Computed values

Within DFT-PBEsol, the Sc2AlN3(001) surface (I4/mmm) (19.5 Å film) is found to have a mean distance to the nearest neighbour of 2.073 Å, a distance between the film's outermost nuclei of 17.11 Å and a shortest distance between two atoms of 2.028 Å.

the L10 CoPt(110) surface (P4/mmm) (9.4 Å film) was studied in DFT-PBEsol, where its mean distance to the nearest neighbour equals 2.568 Å, its distance between the film's outermost nuclei equals 7.474 Å and its shortest distance between two atoms equals 2.547 Å.